Calculated properties

zinc-blende mercury selenide, (110) surface plane, 15.5 Å thin film by GGA-PBE → mean nearest-neighbor separation 2.670 Å, slab thickness between the outermost nuclei 13.69 Å, shortest interatomic distance d$_{min}$ 2.639 Å
CdCl2-type cobalt chloride, free-standing 2D crystal, 1-layer by HSE → max. atomic spin moment m$_{s}$ 2.668 μB